DFT results

HfTiGeSi3 (space group C2) / PET-OMat-S (machine-learned potential) / B_0: 128 GPa
Au3Al2GaTe6 (space group Cm) / PET-MAD-S 1.6 (machine-learned potential) / B_0: 49 GPa